Q: What does PBEsol give for a (110) film of Ti4MnIr (about 8 Å thick, with Cu for the outermost Ir)?
A: The mean nearest-neighbour distance is 2.487 Å, the thickness d from the bottommost to the topmost atom is 6.338 Å and the substituent–host nearest-neighbor distance in the film is 2.597 Å.

Task: estimate the HSE06 result for the LiMgCl$_{2}$Br (0 1 0) surface (No. 11) (7.5 Å thin film).
Answer: mean nearest-neighbour distance 2.391 Å, slab thickness between the outermost nuclei 8.654 Å and shortest interatomic distance d$_{min}$ 2.351 Å

Task: estimate the r2SCAN+rVV10 result for an isolated sheet of 2H-CdI$_{2}$ (number of layers: 1).
Answer: mean nearest-neighbour distance 3.002 Å, thickness d from the bottommost to the topmost atom 3.456 Å and lattice parameter a 4.251 Å

Q: What does r2SCAN give for the Ir$_{2}$O$_{2}$F$_{3}$ (0 0 1) surface (No. 15) (13.6 Å thin film)?
A: The mean nearest-neighbour distance is 1.964 Å, the slab thickness between the outermost nuclei is 13.50 Å and the shortest interatomic distance d$_{min}$ is 1.857 Å.

Task: estimate the PBEsol result for the (100) surface of ErIr2Si2 (I4/mmm) (4.0 Å film).
Answer: mean nearest-neighbour distance 2.435 Å, slab thickness between the outermost nuclei 2.364 Å and shortest interatomic distance d$_{min}$ 2.315 Å

Task: estimate the r2SCAN result for the InAl$_{2}$BAs$_{4}$ (11$\bar{2}$0) surface (No. 160) (5.9 Å thin film).
Answer: mean nearest-neighbour distance 2.282 Å, slab thickness between the outermost nuclei 4.572 Å and shortest interatomic distance d$_{min}$ 1.749 Å

Q: What does PBEsol give for the ScNbPt$_{2}$Sn$_{2}$ (1 0 0) surface (No. 31) (8.8 Å thin film)?
A: The mean nearest-neighbour distance is 2.629 Å, the slab thickness between the outermost nuclei is 7.138 Å and the shortest interatomic distance d$_{min}$ is 2.564 Å.

Q: What does r2SCAN give for the YRuSn$_{3}$ (1 0 0) surface (No. 107) (7.0 Å thin film)?
A: The mean nearest-neighbour distance is 2.706 Å.

Q: What does HSE06 give for the ordered Cd$_{0.4}$Zn$_{0.6}$Se (11$\bar{2}$0) surface (No. 160) (4.1 Å thin film)?
A: The mean nearest-neighbour distance is 2.426 Å, the slab thickness between the outermost nuclei is 2.704 Å and the shortest interatomic distance d$_{min}$ is 2.380 Å.

Q: What does HSE06 give for the YNiF$_{5}$ (1 0 0) surface (No. 15) (8.1 Å thin film) (remark: not the ground state)?
A: The mean nearest-neighbour distance is 2.028 Å, the slab thickness between the outermost nuclei is 6.223 Å and the shortest interatomic distance d$_{min}$ is 1.922 Å.

Q: What does PBEsol give for a (001)-oriented slab of Ti$_{4}$CSb$_{2}$ (~14 Å thick, indexed on the ordered crystal's axes, outermost Ti replaced by Sc)?
A: The mean nearest-neighbour distance is 2.314 Å, the thickness d from the bottommost to the topmost atom is 11.38 Å and the substituent–host nearest-neighbor distance in the film is 2.140 Å.

Q: What does r2SCAN give for the Ta$_{5}$W (0 1 0) surface (No. 65) (20.8 Å thin film)?
A: The mean nearest-neighbour distance is 2.788 Å, the slab thickness between the outermost nuclei is 18.50 Å and the shortest interatomic distance d$_{min}$ is 2.733 Å.